With DFT-HSE06, we obtain for an orthorhombic CdHg2Se2Te(100) slab (#36) (6.6 Å film) a computed band gap of 2.2 eV.

Calculations on Mg(Ge) in perovskite ZnGeO3 (#62) (1 in 8) with DFT-r2SCAN yield a substitution energy of 1.4 eV.

Calculations on Li(i)^{0} in trigonal VSn4S5Se5 (#156) (45-atom cell) with PBEsol+DMFT (remark: doubtful: the cells may differ in a second way, such as a distortion that only some of them made, so their differences needn't come from the stated change) yield a largest lasting moment of a d shell in the paramagnet of 1.734 μB and a largest instantaneous moment of a d shell of 2.269 μB.

With DFT-r2SCAN, we obtain for rhombohedral Ag2Cu3 (#166) a density of states within about 0.2 eV of the Fermi level of 0.277 states/eV per atom.

With DFT-r2SCAN, we obtain for N(i)^{0} in rhombohedral RuPdSi4 (#166) (24-atom cell) a density of states within about 0.4 eV of the Fermi level of 0.265 states/eV per atom.

Calculations on the (010) surface of Li3BrI2 (Imm2) (13.1 Å film) with r2SCAN+rVV10 yield an ionization potential of 7.0 eV.

With optB88-vdW, we obtain for Sb(Te) in monoclinic Ag2Al2Se3Te (#5) (1 in 4) (remark: doubtful: it includes the strain energy of another functional's geometry) a substitution energy of 1.5 eV.

Calculations on HfTaPt2Si2 (Pmn21) with DFT-r2SCAN yield a formation energy of -0.9 eV/atom.

Calculations on the (001) surface of Mg4Co (C2/c) (7.8 Å film) with MACE-MPA-0 (machine-learned potential) yield a surface energy of 0.7 J/m2.

With rev-vdW-DF2, we obtain for monoclinic ordered Sn0.2Ge0.8Te (#8) (remark: doubtful) an electron effective mass of 0.08 m_e.

With optB88-vdW, we obtain for Sb(P) in hexagonal Ga2AlN2P (#186) (1 in 6) a density of states within about 0.4 eV of the Fermi level of 0.079 states/eV per atom.

With DFT (LDA), we obtain for CdZn2S2Te (P3m1) a computed gap between filled and empty levels of 0.110 eV.

Calculations on Ba2SrCaO4 (P4/mmm) with DFT (LDA) yield an electron effective mass of 0.48 m_e.

Calculations on an orthorhombic MgLa3Al(001) slab (#63) (5.4 Å film) with DFT-r2SCAN yield a work function of 3.1 eV.

Calculations on In(i)^{0} in monoclinic In3AlPAs3 (#6) (32-atom cell, from the pure elements) with DFT-PBEsol yield a formation energy of 2.9 eV.

With HISS, we obtain for an orthorhombic K3NbO2S2(110) slab (#42) (10.3 Å film) a computed band gap of 4.1 eV.

Calculations on tetragonal SrRuIrSi2 (#119) with MVS yield a density of states within about 0.2 eV of the Fermi level of 0.406 states/eV per atom.

Calculations on Sb substituting for Zn (site 2 of 3) in 6H-ZnS (P63mc) (1 in 18) with DFT-PBEsol yield a net spin moment of the cell of 1 μB and a largest spin moment on one atom of 0.313 μB.

With HSEsol, we obtain for BaZnGa2Al (I-4m2) a density of states within about 0.4 eV of the Fermi level of 0.285 states/eV per atom.

Calculations on a trigonal BaYPt2P2(11-20) slab (#164) (6.2 Å film) with WC (remark: doubtful: it includes the strain energy of another functional's geometry) yield a surface energy of 1.3 J/m2.

Calculations on La(i)^{0} in rhombohedral La8Ir3Te4Se (#166) (32-atom cell) with DFT-r2SCAN yield a largest shift of a host atom of 0.392 Å.

With r2SCAN+SOC, we obtain for the (001) surface of Pd8Zn2As (Immm) (13.2 Å film) (remark: doubtful: it includes the strain energy of another functional's geometry) a surface energy of 1.4 J/m2.

With DFT-PBEsol, we obtain for Ta substituting for Zr in Zr4PtGa (I422) (1 in 16) a substitution energy of 0.7 eV.

Calculations on ScMnSi (Pnma) with MACE-MPA-0 (machine-learned potential) yield a bulk modulus of 88 GPa.

Calculations on As(S) in monoclinic SbSI (#12) (1 in 12) with MACE-MPA-0+D3(BJ) (machine-learned potential) yield a substitution energy of 1.4 eV.

With DFT (LDA), we obtain for V substituting for Sn in Au5Sn (R32) (1 in 4) (remark: doubtful: it includes the strain energy of another functional's geometry) a substitution energy of 1.1 eV.

Calculations on MgHf2C (R3m) with PET-MAD-S 1.6 (machine-learned potential) yield a bulk modulus of 84 GPa.

With r2SCAN+rVV10, we obtain for V(Sc)^{0} (site 4 of 4) in orthorhombic Sc6CoAg2 (#38) (27-atom cell, from the pure elements) a formation energy of 1.7 eV.

With DFT-r2SCAN, we obtain for a tetragonal Rh3CoGa4(110) slab (#123) (10.5 Å film) (remark: doubtful) a magnetic moment of 0.0 μB/atom.

With DFT-r2SCAN, we obtain for V(I)^{0} (site 1 of 3) in triclinic CuI3 (#2) (32-atom cell, Cu-rich) a formation energy of 0.2 eV.

Calculations on Fe substituting for Ni in MoNiAl10 (R-3) (1 in 4) with r2SCAN+rVV10 yield a substitution energy of 0.1 eV.

Calculations on the (10-11) surface of PbMn2Cl6 (P-31m) (12.4 Å film) with DFT-HSE06 yield a surface energy of 0.2 J/m2.